Simulation summary

Formula; System; Method; Remark; Result
In–O bond cleavage in InCl2(H2O)-OIn(OH)2(H2O) (a cluster model of In2O3) by HF together with H3O⁺ in aqueous solution; with 3 extra waters treated explicitly, 1 mol L⁻¹ preassembled etchant, metal first coordinates the incoming group; LC-ωPBE-D3(BJ)/SMD//B3LYP-D4; "this method missed its lab check; the metal has fewer neighbors than in many solids, so may react far more easily than its film; the metal may hold too few waters; ωB97M-V's barriers on metals are below measured ones; forms with a further bridge, which can be much lower, were left out"; "ΔG‡ at 25 °C (maximum rise in G from the reactants or any prior minimum) 42.2 kJ mol⁻¹; log10 of the per-bond transition state theory rate in s⁻¹ at 25 °C with 1 M preformed etchant complex 5.4"
the aqueous cleavage of the Si-N bond of Si(SiH3)2(NH2)-NHSiH3 (a cluster model of silicon-rich nitride) by HF; 3 further explicit waters, etchant at 1 mol/L, associative path; PBE0-D3(BJ)/SMD//B3LYP-D4; "this method missed its lab check; probably overstates the barrier, as another protonated group would leave first; a lower path may exist; ωB97M-V's Si-N barriers are far below those from measured etch rates"; "ΔG‡ at 25 °C (maximum rise in G from the reactants or any prior minimum) 61.8 kJ mol⁻¹; per-bond log10 TST rate (rate in s⁻¹) for 1 M etchant at T = 25 °C 2.0"
oxidation of the Si-Si bond in the SiF3-SiF3 cluster (a model for silicon) by the HO2⁻ anion in aqueous medium; 1 M etchant, 3 extra explicit solvent waters, competing path to the lowest found, oxidation in multiple steps; r2SCAN-D4/SMD//B3LYP-D4; this method missed its lab check; ΔG‡ at 25 °C (maximum rise in G from the reactants or any prior minimum) 20.1 kJ mol⁻¹
oxidation of the Si-Si bond in the silicon cluster model SiHF2-SiH3 by aqueous H2O2/HF; nonconcerted oxidation, 3 additional explicit H₂O, 1 M preformed etchant complex; DLPNO-CCSD(T)/CBS//B3LYP-D4 plus ωB97M-V/SMD solvation; this method missed its lab check; "ΔG‡ at 25 °C (maximum rise in G from the reactants or any prior minimum) 62.7 kJ mol⁻¹; log10 of the per-bond transition state theory rate in s⁻¹ at 25 °C with 1 M preformed etchant complex 1.8"
reaction of the HF2⁻ anion with Si(OH)3–Ge(SiH3)3 (model compound for SiGe) that cleaves the Si–Ge linkage in water; 3 additional explicit water molecules, 1 M etchant, associative mechanism; LC-ωPBE-D3(BJ)/SMD//B3LYP-D4; "this method missed its lab check; ωB97M-V's barriers for Ge and SiGe are far above those from measured etch rates"; "ΔG‡ at 25 °C (maximum rise in G from the reactants or any prior minimum) 55.4 kJ mol⁻¹; per-bond log10 TST rate (rate in s⁻¹) for 1 M etchant at T = 25 °C 3.1"
the aqueous cleavage of the Ti-N bond of TiF3-NHTi(OH)3 (a cluster model of the oxidised surface of a nitride of Ti) by water; 3 further explicit waters, in pure water, hydrolysis; r2SCAN-D4/SMD//B3LYP-D4; "this method missed its lab check; the metal has fewer neighbors than in many solids, so may react far more easily than its film; the metal may hold too few waters; ωB97M-V's barriers on metals are below measured ones; forms with a further bridge, which can be much lower, were left out"; "ΔG‡ at 25 °C (maximum rise in G from the reactants or any prior minimum) 30.0 kJ mol⁻¹; log10 of the reaction rate per bond in 1/s from the Eyring equation for pure water at 25 °C 7.5"
the aqueous cleavage of the Ge-Ge bond of GeH2(GeH3)-GeH3 (a cluster model of germanium) by OH⁻; 1 further explicit water, etchant at 1 mol/L, direct path with no adduct; PBE0-D3(BJ)/SMD//B3LYP-D4; "this method missed its lab check; with so few waters the barrier may be far off; ωB97M-V's barriers for Ge and SiGe are far above those from measured etch rates"; "ΔG‡ at 25 °C (maximum rise in G from the reactants or any prior minimum) 87.5 kJ mol⁻¹; per-bond log10 TST rate (rate in s⁻¹) for 1 M etchant at T = 25 °C -2.5"
reaction of the HF2⁻ anion with GaCl2(H2O)–NHGa(OH)2(H2O) (model compound for GaN) that cleaves the Ga–N linkage in water; 3 additional explicit H₂O, etchant at 1 mol L⁻¹, path starting with binding of the new group at the metal center; ωB97M-V/C-PCM//B3LYP-D4; "this method missed its lab check; the metal has fewer neighbors than in many solids, so may react far more easily than its film; the metal may hold too few waters; ωB97M-V's barriers on metals are below measured ones; forms with a further bridge, which can be much lower, were left out"; "ΔG‡ at 25 °C (maximum rise in G from the reactants or any prior minimum) 42.9 kJ mol⁻¹; per-bond log10 TST rate (rate in s⁻¹) for 1 M etchant at T = 25 °C 5.3"
Si-O bond-breaking step in wet etching of SiO2 (modeled by the Si(OH)3-OSi(OH)2F cluster) by liquid water; associative reaction in pure water with 3 more waters included explicitly; r2SCAN-D4/SMD//B3LYP-D4; this method missed its lab check; "ΔG‡ at 25 °C (maximum rise in G from the reactants or any prior minimum) 73.0 kJ mol⁻¹; log10 of the reaction rate per bond in 1/s from the Eyring equation for pure water at 25 °C 0.0"
Si–O bond cleavage in SiH(GeH3)2-OH (a cluster model of SiGe) by HF together with H3O⁺ in aqueous solution; with 3 additional explicit waters, etchant as a preformed complex at 1 M, direct adduct-free alternative to the lowest pathway located; r2SCAN-D4/SMD//B3LYP-D4; this method missed its lab check; ΔG‡ at 25 °C (maximum rise in G from the reactants or any prior minimum) 49.8 kJ mol⁻¹
aqueous cleavage of the Ge-Ge bond of Ge(OGeH3)(GeH3)2-GeH3 (a cluster model of germanium under its native oxide) by water; associative reaction in pure water with 3 more waters included explicitly; LC-ωPBE-D3(BJ)/SMD//B3LYP-D4; "this method missed its lab check; ωB97M-V's barriers for Ge and SiGe are far above those from measured etch rates"; "ΔG‡ at 25 °C (maximum rise in G from the reactants or any prior minimum) 155.8 kJ mol⁻¹; log10 of the reaction rate per bond in 1/s from the Eyring equation for pure water at 25 °C -14.5"
aqueous cleavage of the Si-O bond of Si(C(CH3)3)(OH)2-OSiH3 (a cluster model of a low-k film or a silane's monolayer) by HF2⁻; 3 additional explicit water molecules, 1 M etchant, associative mechanism; ωB97M-V/C-PCM//B3LYP-D4; this method missed its lab check; "ΔG‡ at 25 °C (maximum rise in G from the reactants or any prior minimum) 69.9 kJ mol⁻¹; per-bond log10 TST rate (rate in s⁻¹) for 1 M etchant at T = 25 °C 0.6"
the aqueous cleavage of the B-O bond of B(OH)2-OSi(OH)3 (a cluster model of borosilicate glass) by H3PO4; 4 further explicit waters, etchant at 1 mol/L, associative path; ωB97M-V/SMD//B3LYP-D4; this method missed its lab check; "ΔG‡ at 25 °C (maximum rise in G from the reactants or any prior minimum) 51.5 kJ mol⁻¹; per-bond log10 TST rate (rate in s⁻¹) for 1 M etchant at T = 25 °C 3.8; per-bond log_10(k_TST/L mol⁻¹ s⁻¹) at 25 °C in the dilute limit 3.8"
H3O⁺-mediated Ga–O bond hydrolysis in GaF2(H2O)–OGa(OH)2(H2O) (Ga2O3 cluster model) in aqueous solution; 3 additional explicit water molecules, 1 M etchant, hydrolysis; LC-ωPBE-D3(BJ)/SMD//B3LYP-D4; "this method missed its lab check; the metal has fewer neighbors than in many solids, so may react far more easily than its film; the metal may hold too few waters; ωB97M-V's barriers on metals are below measured ones; forms with a further bridge, which can be much lower, were left out"; "ΔG‡ at 25 °C (maximum rise in G from the reactants or any prior minimum) 46.6 kJ mol⁻¹; per-bond log10 TST rate (rate in s⁻¹) for 1 M etchant at T = 25 °C 4.6"
aqueous cleavage of the Si-Si bond of Si(OH)F-Si on an edge of a ten-atom silicon cage capped with H, as on a (100) face (a cluster model of silicon), by water (helped by H3PO4); 3 additional explicit water molecules, 1 M etchant, associative mechanism; PBE0-D3(BJ)/SMD//B3LYP-D4; this method missed its lab check; "ΔG‡ at 25 °C (maximum rise in G from the reactants or any prior minimum) 85.4 kJ mol⁻¹; per-bond log10 TST rate (rate in s⁻¹) for 1 M etchant at T = 25 °C -2.2"
the aqueous cleavage of the Si-N bond of Si(NH2)(OH)2-NHSiH3 (a cluster model of silicon nitride) by water (helped by NH3); 3 further explicit waters, etchant at 1 mol/L, an alternative to the lowest path found, associative path; ωB97M-V/C-PCM//B3LYP-D4; "this method missed its lab check; ωB97M-V's Si-N barriers are far below those from measured etch rates"; ΔG‡ at 25 °C (maximum rise in G from the reactants or any prior minimum) 60.4 kJ mol⁻¹